Computed values

Task: estimate the SevenNet-l3i5 (machine-learned potential) result for Ag1 In3 La2 (#8).
Answer: bulk modulus 47 GPa

Task: estimate the PET-MAD-S 1.6 (machine-learned potential) result for Ge1 Si2 W3 (#123).
Answer: bulk modulus 232 GPa